First-principles data

ordered TlGaSeTe0.5S0.5 (Fmm2, no. 42) / PET-OMAD-S (machine-learned potential) (remark: doubtful: the cell and its end members may not have kept one structure) / ΔE_mix vs. Fmmm TlGaSeTe and Fmmm TlGaSeS 11.25 meV atom⁻¹